With r2SCAN+rVV10, we obtain for monoclinic P21/c Hf₀.₅Zr₀.₅O₂ co-doped with Mg (6.25%) and Ta (12.5%) on the cation sublattice (stress-free, one quasi-random Hf13Zr13Ta4Mg2O64 cell) a mean Bader charge of Ta of 3.02 e, a mean Bader charge of Hf of 2.72 e, a mean Bader charge of Zr of 2.68 e, a mean Bader charge of Mg of 1.78 e and a mean Bader charge of O of -1.34 e. With r2SCAN+rVV10, we obtain for Ba-Ta co-doped Pbcn Hf₀.₅Zr₀.₅O₂ (6.25 cat.% Ba, 12.5 cat.% Ta) (stress-free, one quasi-random Hf13Zr13Ta4Ba2O64 cell) a mean Bader charge of Ta of 3.04 e, a mean Bader charge of Hf of 2.73 e, a mean Bader charge of Zr of 2.69 e, a mean Bader charge of Ba of 1.57 e and a mean Bader charge of O of -1.34 e. With r2SCAN+rVV10, we obtain for polar orthorhombic (Pca21) HfO₂ with Ca on 3.12% of the cation sites and Ta on 6.25% of the cation sites (stress-free, one quasi-random Hf29Ta2CaO64 cell) a mean Bader charge of Ta of 3.04 e, a mean Bader charge of Hf of 2.73 e, a mean Bader charge of Ca of 1.58 e and a mean Bader charge of O of -1.36 e.